Simulation summary

## a-SiO2 slab with 4.1 surface OH per nm², MoO2Cl2 adsorbed on a full inhibitor layer of phenol (bound by phenol + OH* → C6H5O* + H2O; 4.1 per nm²), less one molecule per cell,, A = 1.45 nm² per cell
r2SCAN+rVV10 results
remark: one patch of a glass that a learned potential made; the slab has a lower form
closest approach of the molecule's O to any surface Si atom: 3.09 Å
elevation of the precursor's Mo above the highest non-hydrogen atom of the undisturbed layer: -1.7 Å
net Bader charge of the adsorbed molecule: -0.05 e

## bare C54-TiSi2(001), MoO2Cl2 adsorbed on a full inhibitor layer of bis(dimethylamino)dimethylsilane (bound by SiMe2(NMe2)2 → SiC4H12N* + C2H6N*; 1.3 per nm²), 1.57 nm² cell
r2SCAN+rVV10 results
remark: the slab has a lower form
closest approach of the molecule's O to any surface Si atom: 1.78 Å
closest approach of the molecule's O to any surface Ti atom: 1.89 Å
closest approach of the molecule's Mo to any surface Si atom: 2.34 Å
elevation of the precursor's Mo above the highest non-hydrogen atom of the undisturbed layer: -1.6 Å